DFT results

formula; symmetry; case; method; remark; E_form [eV per atom]
Bi2Sb2SeSTe4; -; ultrathin sheet; SCAN; -; -0.17
Sn4Cd2S3Se3; #10; -; DFT-PBE; doubtful: it includes the strain energy of another functional's geometry; -0.40
SnSi; #186; -; DFT-PBEsol; -; 0.15
AlScIn2N4; #8; -; DFT-PBEsol; -; -0.76